We ran PBEsol on TiMoSi4 (space group P21/m) and found that its near-Fermi-level density of states (DOS, window half-width ≈ 0.4 eV) is 0.455 states/eV per atom.
We ran PBE on Cs4V2S5 (space group Cm) (-2.4% equibiaxial strain in (010)) (remark: doubtful) and found that its near-Fermi-level density of states (DOS, window half-width ≈ 0.4 eV) is 0.343 states/eV per atom and its electron spin polarization in an energy window around EF is 96.84 %.
When NbW2MoSe8 (space group Pmm2) ((010) plane strained biaxially by +1.5%, remaining dimensions unchanged) is calculated with r2SCAN+D3(BJ) (remark: doubtful: the average over energy may be far from the value at the Fermi level itself, and can even change the other way), the near-Fermi-level density of states (DOS, window half-width ≈ 0.4 eV) is 0.234 states/eV per atom.
When CoTe (space group P63/mmc) is calculated with PBEsol, the near-Fermi-level density of states (DOS, window half-width ≈ 0.4 eV) is 0.884 states/eV per atom.
We ran PBE on GaAl5N4As2 (space group P3m1) (-1.5% equibiaxial strain in (0001)) and found that its near-Fermi-level density of states (DOS, window half-width ≈ 0.4 eV) is 0.157 states/eV per atom, its strain energy per atom is 4.987 meV per atom and its ⟨σ∥⟩ (tension positive) is -3.610 GPa.
We ran r²SCAN on Mo5Ge3 (space group I4/mcm) and found that its near-Fermi-level density of states (DOS, window half-width ≈ 0.4 eV) is 0.610 states/eV per atom.
When ZrN (space group P6_3/mmc) (starting from the NiAs-type structure) is calculated with PBEsol, the near-Fermi-level density of states (DOS, window half-width ≈ 0.4 eV) is 0.366 states/eV per atom.
We ran r²SCAN on TaReS2Te2 (space group Imm2) and found that its near-Fermi-level density of states (DOS, window half-width ≈ 0.4 eV) is 0.446 states/eV per atom.
When MgZn (space group P6_3/mmc) (+1% equibiaxial strain in (0001)) is calculated with LDA, the near-Fermi-level density of states (DOS, window half-width ≈ 0.4 eV) is 0.310 states/eV per atom.
When MnFePtNi9 (space group P3m1) is calculated with PBEsol, the near-Fermi-level density of states (DOS, window half-width ≈ 0.4 eV) is 1.125 states/eV per atom, the electron spin polarization in an energy window around EF is -36.83 % and the largest local spin magnetic moment μ_spin is 3.291 μ_B.
We ran LAK on TiRuIr2O8 (space group Pmmm) (+2% biaxial strain in the (001) plane) and found that its near-Fermi-level density of states (DOS, window half-width ≈ 0.4 eV) is 0.464 states/eV per atom.
When TaNbN2 (space group Cm) (+2.4% uniaxial strain along [001]) is calculated with LDA, the near-Fermi-level density of states (DOS, window half-width ≈ 0.4 eV) is 0.133 states/eV per atom and the axial stress under uniaxial loading (tensile positive) is 10.40 GPa.
When Ta2MoCo9 (space group R3m) ((0001) plane strained biaxially by +1.6%, remaining dimensions unchanged) is calculated with PBE, the near-Fermi-level density of states (DOS, window half-width ≈ 0.4 eV) is 1.000 states/eV per atom.
When BaScIr6Si4 (space group P6/mmm) is calculated with PBEsol (remark: doubtful), the near-Fermi-level density of states (DOS, window half-width ≈ 0.4 eV) is 0.333 states/eV per atom.
We ran LAK on MoReSn2S8 (space group Pmm2) (-0.5% [001] uniaxial strain) and found that its near-Fermi-level density of states (DOS, window half-width ≈ 0.4 eV) is 0.242 states/eV per atom.
When WTiSi2 (space group Pm) (+1.6% uniaxial strain along [100]) is calculated with PBEsol, the near-Fermi-level density of states (DOS, window half-width ≈ 0.4 eV) is 0.565 states/eV per atom, the strain energy per atom is 3.891 meV per atom and the axial stress under uniaxial loading (tensile positive) is 5.507 GPa.